| compound | symmetry | case | method | result |
|---|---|---|---|---|
| zinc oxide | - | N-for-O substitution neighboring the H interstitial, charge +1, spin 1/2, about Cs symmetry, nucleus: Zn with 3 O at 1.96 to 1.98 Å and 1 N at 1.98 Å, 1.98 Å from the atom with the most spin, mean of 2 alike | PBEsol on HSE06 geometries | ⁶⁷Zn quadrupolar coupling constant C$_Q$ 7.01 MHz; atomic spin population (Voronoi partitioning) 0.020 electrons |
| IGZO | P2/m, No. 10 | Cr-for-Ga substitution, Ga and Zn ordered in rows, charge +1, spin 1, about Cs symmetry, nucleus: Zn with 4 O at 1.96 to 2.01 Å, 3.23 Å from the atom with the most spin, mean of 2 alike | HSE06 | ⁶⁷Zn quadrupolar coupling constant C$_Q$ -7.22 MHz; nuclear quadrupole coupling asymmetry η 0.50; atomic spin population (Voronoi partitioning) 0.003 electrons; local s-channel spin population (PAW-sphere projection) 0.001 electrons; PAW-sphere p spin population of the atom 0.001 electrons |